compound; symmetry; case; theory; remark; result
Bi2Mn2O3Se2; I4/mmm; +3% uniaxial strain along [100], other dimensions held; PET-OMat-S (machine-learned potential); not the ground state; "total energy per atom referenced to zero strain 6.853 meV/atom; σ_uniaxial (tensile > 0) 3.869 GPa"
tetragonal Fe2Pt3Pd3; P4mm; under biaxial strain of +0.8% in the (001) plane; EAM (force field); -; "total energy per atom referenced to zero strain 1.177 meV/atom; average in-plane stress (tensile positive) 1.677 GPa"